DFT-PBEsol run on Ta2W3CN4 (P-6m2), (11-20)-plane biaxial strain: -1% finished: theoretical bandgap = 0.00 eV
GW (G0W0 from PBE) run on B2PN (P-4m2), (001)-plane biaxial strain: -0.8% finished: theoretical direct gap Eg,dir = 1.251 eV